Computed values

PBEsol run on AgCuIn2S4 (space group I-42m, no. 121) finished: bulk modulus = 70 GPa
HSE06 run on Ba2GeP2 (space group P2_1/c, no. 14), In_Ge center, 1 out of 8 finished: lattice constant a = 8.649 Å, lattice constant b = 9.571 Å, lattice constant c = 7.558 Å, mean distance from the doped site to its 3 nearest neighbours = 2.509 Å, change in volume per atom = 1.031 %
HISS+SOC run on MgTaPt2 (110) surface (space group P4/mmm, no. 123), thickness t = 12.1 Å finished: work function = 4.57 eV
SevenNet-0 (machine-learned potential) run on RbK2V3Cl18 (space group Imm2) finished: transverse speed of sound in a polycrystal = 1.037 km/s, elastic Debye temperature = 110.8 K
r2SCAN+D3(BJ) run on Hf2ZrSnS8 (space group Pm, no. 6) finished: mean electron mass = 0.45 m_e
HSE06 run on W2TiMoTe8 (space group Pmm2), neutral Ti-on-Te antisite (next to 1 Mo and 2 W), 24-atom cell finished: density of states within about 0.4 eV of the Fermi level = 0.354 states/eV per atom
HSE06+D3(BJ) run on Hf4ZrS10 (space group P-3m1) finished: calculated widest gap near the Fermi level = 1.711 eV, calculated gap between filled and empty levels = 1.711 eV
PBEsol run on Cd2Zn4S2TeSe3 (space group C2, no. 5) finished: volume = 21.4 Å³/atom